First-principles data

crystal & space group & system & theory & remark & result \\
\hline
zirconium disilicide (ZrSi$_2$) & Cmcm & freestanding 2.48 nm thick membrane with (010) surface orientation, made, 16 atomic planes, both surfaces ending in Si 2.14 Å above the adjacent Zr plane as cut & PBEsol on rescaled r²SCAN geometries & not checked against measurements & formation energy per atom relative to the bulk compound at 0 K (chemical potential of excess atoms taken from silicon in the diamond structure) 0.157 eV/atom; surface energy per nominal area at 0 K (excess atoms referenced to diamond-cubic Si) 1.89 J m⁻² \\
silicon-I & - & complex formed by a C interstitial defect and a substitutional Zn atom (C$_\text{i}$–Zn$_\text{Si}$), M$_{tot}$ = 0 μ_B at q = 0, M$_{tot}$ = 1 μ_B at q = -1, metastable state at q = -1 & r2SCAN & it has rearranged away from the named sites; the same atoms are lower as another defect; one charge would lose its carrier to a band; from an extrapolated curve; such barriers missed their lab check, and real ones can be far lower & classical electron capture barrier at charge 0 from the configuration coordinate diagram 0.09 eV \\
pre-reaction complex of the gas-phase ligand exchange MoBr$_4$ + SiCl$_4$ → MoBr$_3$Cl + SiBrCl$_3$ & - & triplet electronic state & ωB97X-D3(BJ) & - & entropy difference ΔS vs. free reactants (298 K, 1 bar) -128.9 J/(mol K); Hirshfeld fragment charge (first reactant) -0.02 e; net unpaired spin population on the atoms from the first reactant 2.00 \\
formation of RuHCl2I(CO)2 from RuCl2(CO)2 and HI by gas-phase oxidative addition & - & - & ωB97M-V//ωB97X-D3(BJ) & this method missed its lab check on activation energies; one step's saddle wasn't found in DFT & relative enthalpy ΔH of the singlet TS in step 1 of 2 at 298 K (separated reactants as zero) 50.9 kJ/mol \\
clean Si(001)-(2×1) with its surface layer replaced by Ge & - & reaction Al (second layer) + Ge (top layer) → Al (top layer) + Ge (second layer) (direct exchange between the top two layers; the two bonded atoms swap places directly, with no adatom or vacancy to help), 2.36 nm² surface cell & rev-vdW-DF2//r²SCAN+rVV10 & not checked against measurements; the reference surface relaxed to a lower form & activation energy barrier (E$_a$) 0.92 eV \\
reactant-side complex (gas-phase insertion, SnCl$_2$ + SiHCl → Sn(SiHCl$_2$)Cl) & - & singlet spin state & r²SCAN-D4//ωB97X-D3(BJ) & not checked against measurements & relative enthalpy at 298 K (vs. separated reactants) -127.1 kJ/mol \\
bare Cu(111) & - & reaction TaCl5 → TaCl4* + Cl* (dissociative adsorption), 0.88 nm² cell & rev-vdW-DF2//r²SCAN+rVV10 & not checked against measurements & pre-reaction adsorption energy, negative when bound -0.99 eV; ΔE$_{rxn}$ from the separated reactants to the product -1.12 eV; energy of reaction from isolated reactants to product, at the best site identified -1.30 eV \\
HfZrO4 & Pc & Al on Zr's site next to W on Hf's site, polar orthorhombic phase, Hf and Zr in alternate (001) planes, charge -3, spin 1, about C1 symmetry, nucleus: Zr with 7 O at 2.06 to 2.45 Å and 1 W at 2.77 Å, 2.77 Å from the atom with the most spin & DD-PBE0 on HSE06 geometries & - & local spin population from Voronoi analysis -0.080 electrons \\
aqueous cleavage of the Si-N bond of Si(OPO(OH)2)(OH)2-NHSiH3 (a cluster model of nitride in phosphoric acid) by two HF & - & associative mechanism, 3 additional explicit waters, preformed etchant complex at 1 mol/L & r²SCAN-D4/SMD//B3LYP-D4 & this method missed its lab check; the change with temperature is unreliable; ωB97M-V's Si-N barriers are far below those from measured etch rates & base-10 logarithm of the per-bond Eyring rate in s⁻¹ at 80 °C and a pre-associated etchant concentration of 1 mol L⁻¹ 7.5 \\
2H-molybdenum disulphide & P6$_3$/mmc & complex formed by a substitutional O impurity at the S site and a substitutional Nb impurity at the Mo site (OS–NbMo), 2H polytype, at the measured lattice, charge -1, Cs symmetry, local vibrational mode: the 4th highest of 4, mostly of atoms other than the defect's O, in a phonon gap & r2SCAN & its lab check passed, but had no case like this & harmonic frequency ω 253 cm⁻¹ \\
aqueous [Sc(C2H4NO2)(OH)(H2O)4]⁺ & - & pentagonal bipyramidal, singlet, ligand bound by 1 amine N and 1 carboxyl O; ligand, in any protonation state: glycinate & B3LYP-D4/C-PCM with no outer waters & - & O–H bond length of the H with the most positive partial charge 0.971 Å; ZPE correction 469.9 kJ/mol; CN(Sc) 7 \\
the aqueous cleavage of the Si-O bond of Si(OH)2-O in the ring Si(OH)2O(SiH2O) (a cluster model of strained SiO2) by H3PO4 with H3O⁺ & - & 3 further explicit waters, etchant at 1 mol/L, its parts already together, associative path & PBE0-D3(BJ)/SMD//B3LYP-D4 & this method missed its lab check; the change with temperature is unreliable & base-10 logarithm of the per-bond Eyring rate in s⁻¹ at 80 °C and a pre-associated etchant concentration of 1 mol L⁻¹ 6.6; base-10 logarithm of the per-bond Eyring rate in s⁻¹ at 160 °C and a pre-associated etchant concentration of 1 mol L⁻¹ 5.8 \\
4H-silicon carbide & - & complex formed by a substitutional Sc impurity at the Si site and a substitutional Mg impurity at the Si site (ScSi–MgSi), 4H polytype, charge -1, Cs symmetry, local vibrational mode: the highest of 3, mostly of atoms other than the defect's Mg, in a phonon gap & r2SCAN & its lab check passed, but had no case like this; the ground state's spin is unsure & harmonic frequency ω 710 cm⁻¹; harmonic mode frequency ω (defect Mg as ²⁶Mg instead of ²⁴Mg) 709 cm⁻¹ \\
reaction Ru(EtCp)* + H* → Ru* + EtCpH* on Al/Ru-terminated RuAl(110) & - & EtCpH: 1-ethylcyclopentadiene & harmonic transition-state theory on r²SCAN+rVV10//rev-vdW-DF2 & the same calculation in rev-vdW-DF2 missed its lab check on barriers; DFT didn't follow the whole path; the slab's lower magnetic state isn't used & log10 k$_{fwd}$ (s⁻¹ per site, unit coverages) at 200 °C -12.0; log10 k$_{fwd}$ (s⁻¹ per site, unit coverages) at 300 °C -7.8; log10 k$_{fwd}$ (s⁻¹ per site, unit coverages) at 400 °C -4.8; base-10 logarithm of the per-site reverse rate constant in s⁻¹ at 300 °C and unit coverages 7.5 \\
wurtzite gallium nitride & P6$_3$mc & Mo interstitial defect (Mo$_\text{i}$), charge +3, spin 3/2, about Cs symmetry, nucleus: Mo with 6 N at 2.04 to 2.45 Å and 5 Ga at 2.44 to 2.69 Å, part of the defect and with the most spin & PBEsol on HSE06 geometries & not checked against measurements & ⁹⁵Mo nuclear quadrupole coupling constant 1.04 MHz \\
tungsten (W) & Pm$\bar{3}$n & C interstitial defect (C$_\text{i}$), preferred site, C with 5 W nearest neighbors, CH$_4$ as C source and H$_2$ as by-product & PBEsol on rescaled r²SCAN geometries & the same calculation in r2SCAN missed its lab check on heats of solution & dissolution energy neglecting zero-point vibrations 3.09 eV; energy of solution corrected for zero-point vibrations using r2SCAN frequencies 2.55 eV \\
O_i in the interfacial region of Si$_4$O$_5$N$_2$ on Si(001) & - & 2.7 Å from interface 1 on the a-Si$_4$O$_5$N$_2$ side, q = 0: 1 N + 1 Si neighbours, q = -2: 2 Si neighbours & HSE06 & one site in one model; not converged with the cell's size; this method missed its lab check & -1/-2 CTL referenced to the VBM of amorphous Si$_4$O$_5$N$_2$ 3.00 eV; trap depth below the conduction band of amorphous Si$_4$O$_5$N$_2$, -1/-2 transition 3.00 eV \\
amorphous In-Ga-Zn-O (In:Ga:Zn = 2:1:3) & - & Ga atom (bonded to 5 O; 2.69 Å from the defect) at an O vacancy holding one H (charge +1; as H on metal; the missing O was bonded to 3 In; nearest metals In at 2.1 Å, In at 2.2 Å, In at 2.6 Å, Ga at 2.7 Å and Ga at 3.2 Å) & HSE06 on r²SCAN geometries & such values missed their lab check; a learned potential made the glass & nuclear quadrupole coupling constant C_Q of ⁷¹Ga 18.5 MHz \\
Cl-terminated Ge(001)-(2×1) except at the reaction site & - & reaction SiHCl3(g) → SiCl3* + H* (dissociative adsorption) at the two atoms of one dimer (bare Ge and bare Ge), 2.56 nm² surface cell & transition-state theory on HSE06-D3(BJ)//r²SCAN+rVV10 with a ωB97M-V cluster correction & r2SCAN+rVV10 missed its lab check on barriers & log10 of the reaction rate per free site in s⁻¹ from the gas at 1 Torr and 300 °C -4.0; log10 of the reaction rate per free site in s⁻¹ from the gas at 1 Torr and 400 °C -3.2; log10 of the reaction rate per free site in s⁻¹ from the gas at 1 Torr and 500 °C -2.7; log10[k(300 °C)/s⁻¹], starting from the adsorbed state 0.8; log10[k(400 °C)/s⁻¹], starting from the adsorbed state 2.5; log10[k(500 °C)/s⁻¹], starting from the adsorbed state 3.7 \\
a bilayer of SnSSe (S-Sn-Se from the bottom) on ZrSe2 in AbC BaC stacking & - & sites lettered from the bottom, anions in capitals, strained to a common lattice & HSE06 on r²SCAN+rVV10 geometries & not checked against measurements & computed band gap E$_g$ 0.90 eV \\
C_O-F complex near the a-HfO$_2$/a-InGaZnO$_4$ interface & - & 0.9 angstroms inside the InGaZnO$_4$ (amorphous) from interface 1 & HISS & one site in one model; one charge is only metastable; includes a wider rearrangement of the stack; an unsure charge correction; the same calculation in HSE06 missed its lab check & +3/+2 CTL referenced to the VBM of amorphous InGaZnO$_4$ 5.28 eV \\
boron nitride (BN) & F$\bar{4}$3m & complex formed by a substitutional C impurity at the N site and a substitutional C impurity at the B site (CN–CB), trigonal C_3v center, charge q = 0 & RPBE at r²SCAN's lattice & - & C-C bond distance at the defect site 1.495 Å \\
zinc-blende SiGe & F-43m & interstitial Mn, an ordered alloy, charge +2, spin 5/2, about Td symmetry, nucleus: Ge with 4 Si at 2.40 to 2.47 Å and 1 Mn at 2.83 Å, 2.83 Å from the atom with the most spin, mean of 6 alike & PBEsol on HSE06 geometries & - & local spin population from Voronoi analysis 0.043 electrons \\
orthorhombic strontium bismuth tantalate & Cmc2$_1$ & N interstitial defect (N$_\text{i}$) & HSE06 & a lower state may be missing; this method missed its lab check & most positive thermodynamically stable charge state 5 e; lower limit of the stable charge states -3 e \\
rocksalt-structured Zn$_{0.67}$Mg$_{0.33}$O with substitutional Be at a cation fraction of 4.17% & - & 0 GPa, Zn$_{30}$Mg$_{16}$Be$_2$O$_{48}$ quasirandom supercell, single configuration & r²SCAN+rVV10 & - & effective CN of Zn 5.9; mean bond length at Zn sites 2.119 Å; effective CN of Mg 5.9; mean bond length at Mg sites 2.100 Å; effective CN of Be 3.0; mean bond length at Be sites 1.627 Å \\
dimolybdenum carbide (Mo$_2$C) & Pbcn & substitutional Y impurity at the Mo site (YMo) & r2SCAN & - & Bader charge on Y 1.55 e; atomic magnetic moment of yttrium 0 μ_B; relaxation volume 8.9 Å^3; minimum Y-C distance 2.28 Å; minimum Y-Mo distance 2.93 Å \\
gas-phase dissociative ionization e⁻ + Zr(NMe2)3(SMe) → Zr(NMe2)2(SMe)⁺ + NMe2 + 2 e⁻ & - & - & PBE0-D3(BJ)//ωB97X-D3(BJ) & not checked against measurements & thermodynamic threshold (T = 0 K) 9.22 eV \\
non-crystalline Ga-Zn oxide of metal composition Ga:Zn = 2:1 & - & 13 non-hydroxyl O atoms (those within 4 Å of the defect) at interstitial H (charge -1; as a hydroxyl; nearest metals Ga at 2.3 Å, Zn at 2.4 Å, Ga at 2.5 Å, Ga at 2.5 Å and Zn at 2.7 Å) & r2SCAN & not checked against measurements; a learned potential made the glass; metals trap two of the electrons; includes a lasting rearrangement of the glass; without the cell's charged background, about 0.2 eV higher per unit of positive charge & average initial-state O 1s core-level binding energy shift relative to the same atoms in the defect-free structure 0.18 eV \\
amorphous In-Zn oxide (In:Zn = 1:3) & - & O atom (bonded to 1 In and 3 Zn; 3.57 Å from the defect) at interstitial H (charge +1; as a hydroxyl; nearest metals Zn at 2.4 Å, Zn at 2.4 Å, Zn at 2.5 Å, Zn at 2.5 Å and In at 3.0 Å) & HSE06 on r²SCAN geometries & such values missed their lab check; a learned potential made the glass; includes a lasting rearrangement of the glass & ¹⁷O C_Q -3.66 MHz \\
hafnia (HfO$_2$) & Pca2$_1$ & substitutional N impurity at the O site (NO), O site, CN = 3 (Hf), d$_{avg}$ = 2.10 Å, M = 1 μB (q = +4), 0 μB (q = +3) & HISS & it has rearranged away from the named sites; one charge is never the lowest (negative U); such values missed their lab check & vertical PL energy, conduction band electron captured by the defect at q = +4 4.03 eV; vertical optical ionization energy, hole to the valence band, initial charge state +4 2.94 eV \\
intermediate of the gas-phase reaction Ru(C2H5)Cp(CO)2 + Si(NH2)(OSiH3)3 → Ru(NHSi(OSiH3)3)Cp(CO)2 + C2H6 & - & singlet, in which the incoming O or N is bound to a CO's carbon; second reactant: a molecular model of an amino group on oxide; surface modeled: silicon oxynitride & ωB97X-D3(BJ) & - & H–C separation for the bond created by the reaction 1.10 Å; Mayer bond order (MBO) of the H–C bond created during the reaction 0.95 \\
H_i defect in amorphous In-Al-Zn oxide, cation ratio In:Al:Zn = 3:1:2 & - & 154-atom supercell, sample 4, E$_F$ at the CBM, referenced to ½H$_2$ & r2SCAN & a learned potential made the glass; the activation energy is too high, to judge by measurements on In-Ga-Zn oxides & E$_f$ + E$_m$ (lowest formation energy, long-range migration barrier), q = +1 0.08 eV \\